cyclo[C(CHCH<sub>3</sub>)CHCHCHCH](ads) + O(ads) → cyclo[C(CHCH<sub>2</sub>)CHCHCHCH](ads) + OH(ads) on Rh(211) was studied in r²SCAN+rVV10//rev-vdW-DF2 (remark: not checked against measurements; the slab's lower magnetic state isn't used), where its reaction energy with each species adsorbed separately equals -0.56 eV.
Within rev-vdW-DF2//r²SCAN+rVV10, the reaction TiCl4 → TiCl3* + Cl* on model Ru native oxide: disordered RuO<sub>2</sub> overlayer on Ru(0001), 3.8 OH per nm² (A = 1.57 nm² per cell) (remark: not checked against measurements; a structure isn't fully relaxed; its electronic state is in doubt; one patch of a glass that a learned potential made; the reference surface relaxed to a lower form) is found to have an energy of the adsorbed products relative to the separated reactants, with surface annealing of -1.36 eV.
Within rev-vdW-DF2//r²SCAN+rVV10, the reaction benzotriazole → C6H4N3* + H* (by C-H scission) on bare molybdenum(110) (A = 1.12 nm² per cell) (remark: not checked against measurements) is found to have a ΔE<sub>rxn</sub> (separated reactants → adsorbed products) of -3.85 eV.
the reaction Ti(HN(CH3)2)(N(CH3)2)2(NH2)(Cp)* → Ti(N(CH3)2)2(NH2)(Cp)* + HN(CH3)2* on N/Ti-terminated TiN(100) was studied in rev-vdW-DF2 (remark: this method puts whole depositions too far uphill), where its reaction energy with each species adsorbed separately equals -1.73 eV.
Within r²SCAN+rVV10//rev-vdW-DF2, CH<sub>3</sub>N(CH)CH<sub>2</sub>* → CH<sub>3</sub>N(CH)CH* + H* on Ni(111) (remark: not checked against measurements) is found to have a reaction energy with each species adsorbed separately of -0.08 eV.
the reaction Al(C2H5)2(EtCp)* → Al(C2H5)(EtCp)* + C2H5* on Al/Co-terminated CoAl(110) was studied in r²SCAN+rVV10//rev-vdW-DF2 (remark: this method puts whole depositions too far uphill; the program warned about an electronic state; the slab's lower magnetic state isn't used), where its reaction energy with each species adsorbed separately equals -0.50 eV.
Within rev-vdW-DF2, the reaction Ru(C2H5)Cp(CO)2* + O* → Ru(CH3CH)Cp(CO)2* + OH* on Ru(10-11) (remark: this method puts whole depositions too far uphill) is found to have a reaction energy with each species adsorbed separately of -0.73 eV.
The reaction EtSH → SEt* + H* (by S-H scission, opening one of the surface's Si-O bonds; EtSH = ethanethiol) on non-crystalline SiO<sub>2</sub> with 4.1 surface OH groups per square nanometer (A = 1.45 nm² per cell) was studied in r²SCAN+rVV10 (remark: not checked against measurements; one patch of a glass that a learned potential made; the slab has a lower form), where its ΔE<sub>rxn</sub> (separated reactants → adsorbed products) equals -0.04 eV.
Within r²SCAN+rVV10//rev-vdW-DF2, the reaction CCHCHCHC* → CHCHCHC* + C* on Si-terminated hexagonal MoSi2(10-11) (remark: not checked against measurements) is found to have a reaction energy with each species adsorbed separately of 0.02 eV.
the reaction acac* → CH3C(O)CHC(CH2)O* + H* on Si-terminated IrSi(011) (axes b < a < c) (acac: acetylacetonate) was studied in r²SCAN+rVV10//rev-vdW-DF2 (remark: not checked against measurements), where its reaction energy with each species adsorbed separately equals -0.55 eV.
Within r²SCAN+rVV10//rev-vdW-DF2, the reaction IrCp(CO)2* + H* → Ir(CO)2* + CpH* on Ir(211) (remark: this method puts whole depositions too far uphill; a pose with a barely broken bond is lower) is found to have a reaction energy with each species adsorbed separately of -0.48 eV.
Within rev-vdW-DF2, the elementary step Ta(NH)Cl<sub>4</sub>* → TaNCl<sub>4</sub>* + H* on the N-terminated (10-11) surface of ε-phase TaN (remark: this method puts whole depositions too far uphill; a bond is so stretched that an adsorbate may be little more than its pieces) is found to have a reaction energy with each species adsorbed separately of 0.30 eV.
Within r²SCAN+rVV10, the reaction CH3* + H* → CH4(g) (recombinative desorption) at two neighbouring rebonded atoms at a step's foot (Si-CH3 and Si-H) on otherwise H-covered Si(001)-(2×1) with SB steps (rebonded) (A = 4.73 nm² per surface cell) (remark: not checked against measurements; a state with two lone dangling bonds may have a lower, spin-polarized form) is found to have a reaction energy including product desorption of 2.10 eV, a surface reaction energy excluding product desorption of 1.97 eV and a desorption energy of the gaseous product of 0.13 eV.
The etch step (*N)2SiF2 + HCl(g) → (*N)SiClF2 + *NH (HCl breaking the Si-N back bond; once the site has reacted with 1 HF) on amorphous Si<sub>3</sub>N<sub>4</sub> with surface concentrations [F] = 4.3 nm⁻² and [NH] = 4.3 nm⁻² (Si center, neighbors before reaction F (1.58 Å), F (1.58 Å), N (1.72 Å) and N (1.74 Å), scission of the 1.72 Å bond, 1.16 nm² cell) was studied in r²SCAN+rVV10 (remark: not checked against measurements; its edge-sharing tetrahedra may be unusually reactive; one patch of a glass that a learned potential made; one site of one small amorphous model; the surface is metastable, as it has a lower form), where its energy of the product state with respect to the non-interacting reactants equals -0.31 eV.
The reaction Ru(EtCp)2 → C14H17Ru* + H* (by C-H scission; Ru(EtCp)2 = bis(ethylcyclopentadienyl)ruthenium) at a full inhibitor layer of methanethiol (bound by MeSH → CH3S* + ½ H2; 6.1 per nm²) on bare copper(111) (A = 1.48 nm² per cell) was studied in r²SCAN+rVV10 (remark: not checked against measurements; a surface atom is drawn up, over an unknown barrier), where its ΔE<sub>rxn</sub> (separated reactants → adsorbed products) equals 0.83 eV.
the reaction Si2H6* → SiH3SiH2* + H* on Si-terminated MnP-type RhSi(011) (axes b < a < c) was studied in RPBE//rev-vdW-DF2 (remark: not checked against measurements; an adsorbate has partly split), where its reaction energy with each species adsorbed separately equals -1.09 eV.
Within rev-vdW-DF2, the elementary step SiF<sub>2</sub>* + * → SiF* + F* on C54-TiSi<sub>2</sub>(111) with Si termination (remark: not checked against measurements) is found to have a reaction energy with each species adsorbed separately of 0.42 eV.
the reaction CCHCHCC* → CHCHCC* + C* on Mo/N-terminated β-Mo2N(001) was studied in RPBE//rev-vdW-DF2 (remark: not checked against measurements), where its reaction energy with each species adsorbed separately equals -0.31 eV.
the dissociation step *WO(CH<sub>3</sub>)Cl<sub>3</sub> → *WOCl<sub>3</sub> + *CH<sub>3</sub> on the (110) facet of W was studied in optB88-vdW//rev-vdW-DF2 (remark: this method puts whole depositions too far uphill), where its reaction energy with each species adsorbed separately equals -1.09 eV.
Within r²SCAN on r²SCAN+rVV10 geometries, the reaction Hf-O + H2 → Hf-H + H-O of one molecule with one Hf-O bond in HfO<sub>2</sub> in the amorphous state (attack at the Hf of one HfO7 unit, on a typical 2.17 Å bond whose leaving O is shared by 4 Hf at 101°, 106° and 130° to it) (remark: the same calculation in r2SCAN+rVV10 missed its lab check on reaction energies; a learned potential made the glass; other bonds change too; the search is unsure in glasses with a metal; the attacked bond doesn't fully break) is found to have a reaction energy ΔE referenced to the isolated molecule and the bare glass, negative if favorable of 2.16 eV.
Within r²SCAN+rVV10//rev-vdW-DF2, the reaction CH3C(O)N* → CH3CO* + N* on Co(0001) (remark: not checked against measurements) is found to have a reaction energy with each species adsorbed separately of 0.77 eV.
the conversion of Al(N(CH<sub>3</sub>)<sub>2</sub>)2* and TiF<sub>4</sub>* to Al(N(CH<sub>3</sub>)<sub>2</sub>)2F* and TiF<sub>3</sub>* on aluminum-terminated γ-TiAl(110) was studied in r²SCAN+rVV10//rev-vdW-DF2 (remark: this method puts whole depositions too far uphill; the energy of spin polarization is rev-vdW-DF2's; the slab's lower magnetic state isn't used), where its reaction energy with each species adsorbed separately equals 0.41 eV.
Within rev-vdW-DF2 on r²SCAN+rVV10 geometries, the reaction Si-N + HF → Si-F + H-N of one molecule with one Si-N bond in amorphous SiBCN containing 8 atomic percent hydrogen (modeled as Si<sub>28</sub>B<sub>24</sub>N<sub>54</sub>C<sub>8</sub>H<sub>10</sub>) (one representative bond, d(Si–N) = 1.78 Å, forming ∠Si–N–Si = 111° and 122°, attacked Si bound to 4 N, leaving N to 3 Si) (remark: the same calculation in r2SCAN+rVV10 missed its lab check on reaction energies; the glass is a bond-switching model; this glass's gap and easiest reactions may be those of defects) is found to have a reaction energy ΔE referenced to the isolated molecule and the bare glass, negative if favorable of -0.52 eV.
Within RPBE//rev-vdW-DF2, the reaction Ir(Me-amd)(CO)2* + H* → Ir(CO)2* + HMe-amd* on Al/Ir-terminated IrAl(110) (HMe-amd: N,N'-dimethylacetamidine, Me-amd: N,N'-dimethylacetamidinate) (remark: this method puts whole depositions too far uphill) is found to have a reaction energy with each species adsorbed separately of 0.03 eV.